With DFT-PBEsol, we obtain for CoRu(11-20) surface (R-3m, No. 166) (d_slab = 7.7 Å) (remark: not the ground state) an electronic DOS in a window of about ±0.2 eV centered on the Fermi energy of 1.499 states/eV per atom, a spin polarization around the Fermi energy of -6.74 % and a maximum site-projected spin moment of 1.455 μ_B.
Calculations on Heusler AlRu₂Ti (Fm-3m, No. 225) with DFT-PBEsol yield an electronic DOS in a window of about ±0.2 eV centered on the Fermi energy of 0.879 states/eV per atom and a mean Fermi velocity ⟨vF⟩ of 3.371 10⁵ m/s.
Calculations on the (110) surface of VNiSi (F-43m) (5.8 Å film) with WC (remark: doubtful) yield an electronic DOS in a window of about ±0.2 eV centered on the Fermi energy of 0.615 states/eV per atom and a spin polarization around the Fermi energy of 6.19 %.
With PBE+D3(BJ), we obtain for a freestanding sheet of I₂Pd₅Sc (I4/mmm, No. 139) (2L) an electronic DOS in a window of about ±0.2 eV centered on the Fermi energy of 0.494 states/eV per atom.
Calculations on C40 NbSi₂ (P6₄22, No. 181) with revPBE yield an electronic DOS in a window of about ±0.2 eV centered on the Fermi energy of 0.390 states/eV per atom.
With DFT-PBE, we obtain for rock-salt TiN (Fm-3m) an electronic DOS in a window of about ±0.2 eV centered on the Fermi energy of 0.422 states/eV per atom and a mean Fermi velocity ⟨vF⟩ of 7.051 10⁵ m/s.
Calculations on ordered W₀.₅Mo₀.₅(1 0 0) surface (Cmmm, No. 65) (d_slab = 9.4 Å) with DFT-PBEsol yield an electronic DOS in a window of about ±0.2 eV centered on the Fermi energy of 0.978 states/eV per atom.
With DFT-PBE, we obtain for B₄Y(1 0 0) surface (P4/mbm, No. 127) (d_slab = 10.5 Å) an electronic DOS in a window of about ±0.2 eV centered on the Fermi energy of 0.226 states/eV per atom.
Calculations on IrSi₂Ti(0 1 0) surface (Pmc2₁, No. 26) (d_slab = 13.9 Å) with DFT (r2SCAN) yield an electronic DOS in a window of about ±0.2 eV centered on the Fermi energy of 0.565 states/eV per atom.
Calculations on a (110) film of RuFe (about 8 Å thick, with Rh for the outermost Ru) with PBE+rVV10L yield an electronic DOS in a window of about ±0.2 eV centered on the Fermi energy of 1.493 states/eV per atom, a spin polarization around the Fermi energy of 11.05 % and a maximum site-projected spin moment of 3.082 μ_B.
With DFT-PBEsol, we obtain for CoMn(11-20) surface (P-6m2, No. 187) (d_slab = 7.3 Å) (remark: doubtful) an electronic DOS in a window of about ±0.2 eV centered on the Fermi energy of 2.013 states/eV per atom.
Calculations on CoNiRu(0 1 0) surface (Imm2, No. 44) (d_slab = 8.8 Å) with DFT (LDA) yield an electronic DOS in a window of about ±0.2 eV centered on the Fermi energy of 1.642 states/eV per atom.
With PBE+D3(BJ), we obtain for a freestanding sheet of MoSe₄Ta (Cm, No. 8) (1L) an electronic DOS in a window of about ±0.2 eV centered on the Fermi energy of 0.599 states/eV per atom.
Calculations on the (001) surface of AgFeAs (P4/nmm) (6.1 Å film) with DFT-PBEsol (remark: doubtful) yield an electronic DOS in a window of about ±0.2 eV centered on the Fermi energy of 0.575 states/eV per atom.
Calculations on CoNiSi₄(1 0 0) surface (P4/nmm, No. 129) (d_slab = 5.6 Å) with DFT-PBE yield an electronic DOS in a window of about ±0.2 eV centered on the Fermi energy of 0.460 states/eV per atom.
Calculations on hcp Ir(10-10) surface (d_slab = 9.4 Å) with WC yield an electronic DOS in a window of about ±0.2 eV centered on the Fermi energy of 1.161 states/eV per atom.
Calculations on FeSi₂(1 1 1) surface (Fm-3m, No. 225) (d_slab = 15.6 Å) with RPBE yield an electronic DOS in a window of about ±0.2 eV centered on the Fermi energy of 0.875 states/eV per atom and a maximum site-projected spin moment of 0.011 μ_B.
With PW91, we obtain for α-Ti(0001) surface (d_slab = 4.6 Å) an electronic DOS in a window of about ±0.2 eV centered on the Fermi energy of 2.063 states/eV per atom.
Calculations on the (110) surface of MnFePtNi (P4mm) (7.6 Å film) with DFT-PBEsol yield an electronic DOS in a window of about ±0.2 eV centered on the Fermi energy of 0.883 states/eV per atom, a spin polarization around the Fermi energy of -36.57 % and a maximum site-projected spin moment of 3.931 μ_B.
Calculations on Al₂CoCu(1 1 0) surface (P4/mmm, No. 123) (d_slab = 8.2 Å) with DFT (LDA) yield an electronic DOS in a window of about ±0.2 eV centered on the Fermi energy of 0.584 states/eV per atom and a maximum site-projected spin moment of 0.006 μ_B.
Calculations on hexagonal MoP(11-20) surface (d_slab = 8.0 Å) with r2SCAN+rVV10 yield an electronic DOS in a window of about ±0.2 eV centered on the Fermi energy of 0.887 states/eV per atom.
With DFT-PBE, we obtain for NaTl-type LiZn (Fd-3m, No. 227) an electronic DOS in a window of about ±0.2 eV centered on the Fermi energy of 0.313 states/eV per atom and a mean Fermi velocity ⟨vF⟩ of 10.05 10⁵ m/s.
Calculations on C₂NbV (P-6m2, No. 187) with DFT-PBEsol yield an electronic DOS in a window of about ±0.2 eV centered on the Fermi energy of 0.842 states/eV per atom, a mean Fermi velocity ⟨vF⟩ of 2.884 10⁵ m/s, a spin polarization around the Fermi energy of 0.42 %, a Voigt–Reuss–Hill shear modulus of 109.7 GPa, a VRH Young's modulus of 291.9 GPa and a C11 of 465.0 GPa.
With DFT-PBEsol, we obtain for Cr₂P₃W (P-6m2, No. 187) an electronic DOS in a window of about ±0.2 eV centered on the Fermi energy of 0.554 states/eV per atom.
Calculations on beta-SiZr (Cmcm, No. 63) with DFT-PBE yield an electronic DOS in a window of about ±0.2 eV centered on the Fermi energy of 0.276 states/eV per atom.
With PBE+rVV10L, we obtain for the (110) surface of Mo (Im-3m) (8.9 Å film) an electronic DOS in a window of about ±0.2 eV centered on the Fermi energy of 0.965 states/eV per atom.
Calculations on ordered Zr₀.₅Ti₀.₅Si(1 0 0) surface (P2₁/m, No. 11) (d_slab = 15.4 Å) with DFT-PBEsol yield an electronic DOS in a window of about ±0.2 eV centered on the Fermi energy of 0.531 states/eV per atom.
With LDA (VWN), we obtain for a freestanding sheet of 1T-Se₂Ti (3L) an electronic DOS in a window of about ±0.2 eV centered on the Fermi energy of 0.319 states/eV per atom.
Calculations on a (110) surface slab of CoMnNiPt (film thickness ~8 Å, plane indexed on the ordered lattice) with DFT-PBEsol yield an electronic DOS in a window of about ±0.2 eV centered on the Fermi energy of 1.123 states/eV per atom, a spin polarization around the Fermi energy of -34.81 % and a maximum site-projected spin moment of 3.573 μ_B.
Calculations on the (001) surface of HfGe2 (Cmcm) (3.8 Å film) with DFT-PBEsol (remark: doubtful) yield an electronic DOS in a window of about ±0.2 eV centered on the Fermi energy of 0.776 states/eV per atom.
Calculations on fcc Ni(1 1 1) surface (d_slab = 4.0 Å) with DFT-PBE yield an electronic DOS in a window of about ±0.2 eV centered on the Fermi energy of 1.806 states/eV per atom, a spin polarization around the Fermi energy of -80.38 % and a maximum site-projected spin moment of 0.745 μ_B.
Calculations on ordered In₀.₅Ga₀.₅Bi(11-20) surface (R-3m, No. 166) (d_slab = 6.4 Å) with DFT (r2SCAN) (remark: doubtful) yield an electronic DOS in a window of about ±0.2 eV centered on the Fermi energy of 0.500 states/eV per atom.